Crystal, Symmetry, System, Functional, Remark, Result
monoclinic O₆SnV₂, C2/c, -, DFT-PBEsol, without LO-TO splitting, highest Γ-point phonon frequency 884 cm-1
orthorhombic O₃SrZn₂, Immm, -, HSE03, -, calculated VBM–CBM gap 2.69 eV
orthorhombic Cd₃Hg₃Se₂Te₄, C222, -, Stillinger-Weber (force field), -, bulk modulus B0 45 GPa
monoclinic ordered LiGaSe₀.₅Te₁.₅, C2, -, PET-OMat-S (machine-learned potential), -, "GH 15.00 GPa; E_Hill 38.29 GPa; νH 0.276; speed of sound (longitudinal, polycrystalline) 3.319 km/s; S-wave velocity of the polycrystalline material 1.845 km/s; Debye characteristic temperature from elastic data 199.2 K"
tetragonal ordered W₀.₇₅Mo₀.₂₅, P4/nmm, at the lattice parameters of Ta₃Mo, DFT-PBEsol, doubtful, mean density of states in a window of roughly ±0.2 eV centred on EF 0.489 states/eV per atom
trigonal Ga₂GeRh₂, P3̄m1, -, AM05, -, average volume per atom 15.3 Å3/atom
orthorhombic LiNOSi, Pmmn, -, RS-DDH, -, calculated VBM–CBM gap 6.45 eV
Ni5PdCu2, I4/mmm, -, DFT-r2SCAN, -, average volume per atom 11.3 Å3/atom
hexagonal CoHfP, P6̄m2, -, DFT-r2SCAN, -, formation energy -1.01 eV atom⁻¹
trigonal Al₂FeMo₃, P3m1, -, PBEsol+DMFT, not the ground state, largest persistent d-electron local moment in the paramagnet 1.623 Bohr magnetons; highest instantaneous on-site magnetic moment of the d electrons 2.238 Bohr magnetons
Rb2AuCuSe2, C2/m, -1% uniaxial strain along [100], DFT-PBEsol, without LO-TO splitting, highest Γ-point phonon frequency 317 cm-1
tetragonal ordered In₀.₂₅Ga₀.₅Al₀.₂₅Sb, P4̄2m, -, DFT (LDA), -, calculated VBM–CBM gap 0.15 eV
hexagonal GeLaRh, P6̄m2, -, PET-OMat-S (machine-learned potential), -, average volume per atom 22.8 Å3/atom
cubic ordered MgS₀.₂₅Se₀.₇₅, Pm3̄m, -1.5% [001] uniaxial strain, DFT-HSE06, -, calculated VBM–CBM gap 2.78 eV
tetragonal FK₃O₄, I4/mmm, -, HSEsol, -, lowest optical phonon frequency at Γ (imaginary shown as negative) -99.98 cm-1
tetragonal Pt₂RhSn, P4/mmm, +1.2% [110] uniaxial strain, DFT-r2SCAN, -, lattice parameter along the a axis 3.970 Å; cell parameter along the c axis 4.041 Å; ρ_calc 15.96 g/cm3; average nearest-neighbor distance ⟨dNN⟩ 2.787 Å; shortest Pt–neighbor distance in the first coordination shell 2.787 Å; longest Pt–neighbour distance in the first coordination sphere 2.832 Å